Simulation summary

[rev-vdW-DF2] SiH₃SiH₂SiH₂ at Si-terminated WSi₂(112) (tetragonal polymorph) precovered by 9.6 CO per nm², 1.24 nm² of surface per periodic cell (remark: the surface itself rearranges; the layer rearranges into a lower form than its reference; the layer has a lower arrangement that the search missed; the search may have missed a lower arrangement of the layer; may include a further rebuilding of the surface; the layer is metastable): shortest Si-Si bond length at the adsorbate/surface interface = 2.37 Å, maximum Si-H bond length within the adsorbate = 1.50 Å, longest Si-Si bond length in the adsorbate = 2.36 Å
[r2SCAN+rVV10] H-Si(110) surface with each top Si atom singly terminated, etch step (*Si)(*SiH)2Si(NH2) + H2O(g) → (*Si)(*SiH)Si(NH2)(OH) + *SiH2 (H2O breaking the Si-Si chain bond), computational cell spanning 1.25 nm² in the surface plane (remark: this method missed its lab check on barriers): barrier height ΔE‡ above the adsorbed pre-reaction complex = 2.13 eV, barrier height relative to the separated reactants = 1.84 eV, reverse barrier = 1.51 eV